Simulation summary

When the reaction HCOOH* → CHOH* + O* on Mo(321) precovered with 2.7 CH2CHCH2 per nm² (1.11 nm² cell) is calculated with r2SCAN+rVV10//rev-vdW-DF2 (remark: the same calculation in rev-vdW-DF2 missed its lab check on clean surfaces' barriers; any barrier to entering the layer is left out), the saddle-point energy with respect to the gaseous reactant is -1.60 eV.
We ran RPBE//rev-vdW-DF2 on the reaction CH3CH2OH* → CH3CHOH* + H* on Ru(0001) precovered with 2.0 CH2CHCHCH2 per nm² (1.02 nm² cell) (remark: any barrier to entering the layer is left out) and found that its saddle-point energy with respect to the gaseous reactant is 1.18 eV.